formula	space group	functional	remark	net magnetization [μB/atom]
LiVS2 (lithium vanadium disulfide)	#164	r2SCAN	-	0.00
MnMoP	#189	r2SCAN	-	0.00
ScMgIn	Cmmm	r2SCAN	-	0.00
As4CsFO6	#6	rev-vdW-DF2	-	0.00
Na9O5Pd	#160	r2SCAN	the magnetic order is undecided	0.07
MoNa2O6Se	#173	r²SCAN+U	-	0.00
BaCuVS4	P4/nbm	PBE	-	0.00
NbCo3Rh6	C2/m	r2SCAN	-	0.88
Ag2Cl6Pd	#12	r2SCAN	-	0.00
K2Cu2TiSe4	Cm	PBE	-	0.00
CCoLa	#194	r2SCAN	-	0.00
BaCrO6Si2	#139	r²SCAN+U	-	0.00
ordered W0.5Mo0.5Cl3	#13	r²SCAN+U+rVV10	-	0.00
AlHf9Os3Si	#194	r2SCAN	-	0.00
Co9P	#83	r2SCAN	-	1.61
Nb3RhS6	#182	LDA	-	0.00
CdLa4Pb	#187	r2SCAN	-	0.31
N3PSr2	#8	HSE06	-	0.00
Fe2O3(OH)	P1	r²SCAN+U	-	0.04
BiAsPoS2	P21/c	r²SCAN+rVV10	-	0.00
Ba6Co6O17	Cm	r²SCAN+U	-	0.00
B2CaO6Pb	#148	r2SCAN	-	0.00
Br2NbS2Ta	#8	optB86b-vdW	-	0.00
Mg3Pd	#194	r2SCAN	-	0.00
LiP4Ru4Zn	#65	r2SCAN	-	0.00
Au2Cl4Pb	#2	HSE06	-	0.00
N2SrTi	#166	r2SCAN	-	0.00
Ga3ZnZr6	#38	r2SCAN	-	0.00
Li6NiCl8	Fm-3m	r2SCAN	-	0.00
Na3AlF6 (sodium aluminum fluoride)	#146	r2SCAN	-	0.00
CsFeO2	#29	HSE06	-	0.00
CsKMnAl4O9	Cmcm	r²SCAN+U	-	0.00